optB88-vdW//rev-vdW-DF2 predicts that the surface step Ru(OH)F4* + H* → RuF4* + H2O* on the (0001) face of ruthenium (remark: this method puts whole depositions too far uphill) has a reaction energy (each species adsorbed separately) of 0.25 eV.
rev-vdW-DF2 gives the decomposition of surface-bound BH3 to surface-bound BH2 and H on Mo(110) with 2.9 coadsorbed (CH3)3CN per nm² (surface cell area 1.75 nm²) (remark: not checked against measurements) a reaction energy (each species adsorbed separately) of -0.25 eV.